Computed values

cubic Rh(100)/tetragonal Cu2ZnGeTe4(001) interface by r2SCAN+rVV10 => shortest distance across the interface 2.43 angstrom, dipole-induced potential shift at the interface -0.02 eV
orthorhombic V3B4(001)/SiC(110) [F-43m] interface by r2SCAN+rVV10 => shortest distance across the interface 1.93 angstrom, dipole-induced potential shift at the interface -0.98 eV
rhombohedral CuGaO2(01-12)/cubic ZnCr2O4(100) interface by r2SCAN+rVV10 => shortest distance across the interface 1.93 angstrom, dipole-induced potential shift at the interface -1.35 eV
Cmc21 WP2(010) on Pnma Zr3N4(101) by r2SCAN+rVV10 => shortest distance across the interface 2.07 angstrom, dipole-induced potential shift at the interface 0.93 eV